Computed values

PBEsol ΔSCF on r2SCAN+rVV10 geometries predicts that a surface Ru atom (bonded to H and 9 Ru, and to Si of the adsorbate; 1.2 Å below the adsorbate-free surface's top heavy atom) beside intact adsorbed SiH2 on Ru(0001)-p(2×2)-O (θ = 1/4, hcp sites) (coverage 0.99 per nm²) (remark: its lab check passed, but had no case like this; a bond of the surface opens) has a Ru 3d5/2 core-level binding energy (CLBE, Fermi-level reference, aligned to one measured peak) of 279.73 eV and a binding energy offset of the ruthenium 3d5/2 photoemission peak from the substrate's own peak of -0.26 eV.